DFT results

AgGaHg2S4 (I-42m) by r²SCAN -> ΔHf -0.42 eV per atom
LaRh5Si2 (Immm), (100) facet by r²SCAN -> surface energy σ 1.87 J/m^2
full-Heusler Co2GeTi by r²SCAN -> net spin moment 0.50 Bohr magnetons per atom; vs measured: saturation moment per atom = 0.485 μB (L2_1)
InLi3Nb8O22 (P1) by r2SCANh -> net spin moment 0.00 Bohr magnetons per atom